1. Re on Cu's site in amorphous Cu50Zr50, mean over sites: PBEsol on r2SCAN geometries (remark: not checked against measurements; a learned potential made the glass; some hops end in hardly any well; only 1 site gave a value; sites were chosen for an easy hop of the host's atom) Em into a neighbouring V_Cu 0.62 eV